Computed values

substrate-free Hf0.5Zr0.5O2 film with a thickness of 2 cation layers, cut parallel to the (010) plane of the polar Pca21 crystal, polarization along c, alternating Hf and Zr planes, 2 O per 27 Å² cell on each surface replaced by 2 F each; r2SCAN+rVV10 (remark: not checked against measurements; the bare film is only metastable; it may have no barrier to the lower form; only metastable); ionization potential change ΔI compared with the bare slab (bulk valence band top to vacuum level, both faces averaged): 2.69 eV
a free-standing (011) film of 8 cation layers cut from antipolar orthorhombic (Pbca) ZrO2, indexed on a 10.1 × 5.3 × 5.1 Å cell, with 6 H2O taken up on each face per 74 Å² cell; one-shot HSE06 on r2SCAN+rVV10 orbitals and geometries (remark: not checked against measurements; some molecules are loosely bound and turn easily; sensitive to the arrangement of H); ionization potential change ΔI compared with the bare slab (bulk valence band top to vacuum level, both faces averaged): -0.63 eV